Calculated properties

Formula	Space group	Theory	Result
NaAgCdS2	P3m1	DFT-r2SCAN	clamped-ion dielectric permittivity ε(∞) 6.04; lowest zone-center optical phonon frequency 44 cm⁻¹; wavenumber of the highest vibrational mode at the Brillouin zone center with TO–LO splitting 266 cm⁻¹
Cs2PbF6	P-3m1, #164	DFT-r2SCAN	clamped-ion dielectric permittivity ε(∞) 2.35; lowest zone-center optical phonon frequency 58 cm⁻¹; wavenumber of the highest vibrational mode at the Brillouin zone center with TO–LO splitting 506 cm⁻¹
Sr2YBiO6	Fm-3m	DFT-r2SCAN	clamped-ion dielectric permittivity ε(∞) 4.02; lowest zone-center optical phonon frequency -191 cm⁻¹; wavenumber of the highest vibrational mode at the Brillouin zone center with TO–LO splitting 771 cm⁻¹
Rb2GeF6	P-3m1, #164	DFT-r2SCAN	clamped-ion dielectric permittivity ε(∞) 2.07; lowest zone-center optical phonon frequency 71 cm⁻¹; wavenumber of the highest vibrational mode at the Brillouin zone center with TO–LO splitting 634 cm⁻¹
K2SiF6	P-3m1, #164	DFT-PBEsol	clamped-ion dielectric permittivity ε(∞) 2.02; lowest zone-center optical phonon frequency 72 cm⁻¹; wavenumber of the highest vibrational mode at the Brillouin zone center with TO–LO splitting 788 cm⁻¹
Zn3BeTe4	P-43m, #215	DFT-r2SCAN	clamped-ion dielectric permittivity ε(∞) 7.58
Li2SiF6	P321	DFT-r2SCAN	clamped-ion dielectric permittivity ε(∞) 1.94